Calculated properties

Q: What does DFT (PBEsol) give for CuCaO₂ in P4/mmm (-3% (100) biaxial strain)?
A: The volume per atom is 11.1 A^3/atom.

Q: What does DFT (PBE) give for InScN₂ in R3̄m (+2% (0001) biaxial strain)?
A: The volume per atom is 12.6 A^3/atom.

Task: estimate the DFT-LDA result for inverse perovskite PbBa₃O in Pm3̄m.
Answer: ΔH_f -1.69 eV/atom

Q: What does MS2 give for VTaC₂ in P6̄m2 (under uniaxial strain of +2% in the [0001] direction) (remark: doubtful)?
A: The average electron speed at the Fermi level is 3.336 10⁵ m/s.

Q: What does DFT (PBE) give for AlRh in Pm3̄m (cell parameters taken from NiAl)?
A: The bulk modulus is 314 GPa.

Q: What does optB88-vdW give for LN-type TiZnO₃?
A: The calculated energy gap is 2.89 eV.
As measured, TiZnO3 (R-3) has a band gap of 3.06 eV.

Task: estimate the DFT (PBE) result for ZnSiO₃ in C2/m.
Answer: a 12.31 Å, b-axis length 2.860 Å, lattice parameter c 5.821 Å, density ρ 4.761 g/cm³, mean nearest-neighbour distance 1.782 Å and conventional unit-cell parameter β 105.7 °
As measured, ZnSiO3 (ilmenite, R-3) has a density of 5.253 g/cm³ (X-ray density, powder X-ray diffraction).

Task: estimate the r2SCAN meta-GGA result for a two-dimensional crystal of Zr₄SSe₇ (in-plane ε_xx = ε_yy = +1.5%).
Answer: IP 6.18 eV